Formula & Symmetry & Theory & Remark & ΔHf [eV per atom] \\
\hline
calcium disulphide & C2/c & MACE-MPA-0 (machine-learned potential) & - & -1.33 \\
IrCu3 & P-6m2 & r²SCAN+SOC & - & 0.07 \\
CoPt3Si8 & Pm-3m & PBEsol & - & -0.54 \\
CdGa4Bi4O & R3m & MACE-MPA-0 (machine-learned potential) & - & -0.16 \\
Ir2CoCuAl4 & C222 & PBEsol & - & -0.59 \\
K2Mg2Si2O7 & P-31m & PBEsol & - & -2.68 \\
CaGe2Al2 & P4/nmm & HSE06 & - & -0.24 \\
InAl4P3As2 & R3m & PET-OMAD-S+D3(BJ) (machine-learned potential) & - & -0.37 \\
Zr4RuCu & P4/mmm & SevenNet-0 (machine-learned potential) & - & -0.23 \\
Fe6SiGe2 & P-62m & MACE-MPA-0 (machine-learned potential) & - & -0.16 \\
PrIrPt & Imma & MS-PBEl & - & -0.97 \\
Ru2Al & P-3m1 & LDA & not the ground state; doubtful: it includes the strain energy of another functional's geometry & -0.22 \\